Computed values

1. CaP2Ru2 (I4/mmm, no. 139): DFT (PBEsol) mean atomic volume 15.7 Å³ per atom
2. K2Mg2O7Si2 (P-31m, no. 162), at a pressure of 4.5 GPa: DFT (r2SCAN) mean atomic volume 10.9 Å³ per atom
3. ordered Ba0.5Sr0.25Ca0.25S (P2/m, no. 10), uniaxially strained by +0.75% along [100]: sX-LDA mean atomic volume 27.8 Å³ per atom
4. AgCu2Pt (I-4m2, no. 119): DFT (r2SCAN) mean atomic volume 14.0 Å³ per atom
5. PSSbSe2 (Cm, no. 8): DFT (LDA) mean atomic volume 22.7 Å³ per atom
6. Ag3FrP2Rb2 (R-3m, no. 166): DFT (r2SCAN) mean atomic volume 29.9 Å³ per atom
7. AuC2Hf4P (P-6m2, no. 187): DFT (LDA) mean atomic volume 15.1 Å³ per atom
8. PtAl4Si (P4/mmm): AM05 mean atomic volume 17.3 Å³ per atom